Calculated properties

| Formula | System | Theory | Remark | Infrared intensity (per cell, field normal to the surface) [km/mol] |
|---|---|---|---|---|
| a-SiO₂ terminated by OH at an areal density of 4.1 nm⁻² | band of the C-H stretch of CH bonded to two C and Hf (5 modes per cell) at the reacting site after the step O-H* + (O)2Hf(C5H5)(NMe2)* → (O)3Hf(C5H5)* + HNMe2 (earlier: HfCp(NMe2)3 binds at O-H and loses NMe2 as HNMe2, then the grafted group loses NMe2 as HNMe2 to another O-H), 1.5 nm² cell | PBEsol | not checked against measurements; one small patch, and a learned potential made the glass; the product may have lower forms | 0.6 |
| Si(111), with one H on each top Si atom | band of the antisymmetric Si-C stretch of CH3 bonded to Si (mixed with the rock of CH3 bonded to Si; 2 modes per cell) at the reacting site after the step Si-H* + SiMe3(NMe2) → Si-SiMe3* + HNMe2, 1.2 nm² cell | r2SCAN+rVV10 | not checked against measurements; the product may have lower forms | 0.0 |